Computed values

## single silver atom on the TiN(111) surface capped by a full NH monolayer at the lattice sites of the next nitrogen layer
r2SCAN+rVV10 results
remark: an idealized termination
d_min(adatom–H) at the saddle point of the lowest-energy hopping path: 2.26 Å
hTS of the easiest hop (zero at the clean surface's outermost atom): 1.83 Å
q_Bader at the saddle point of the easiest hop: -0.29 e
abs(μ_spin) on the adatom (Hirshfeld, easiest-hop saddle): 0.00 μB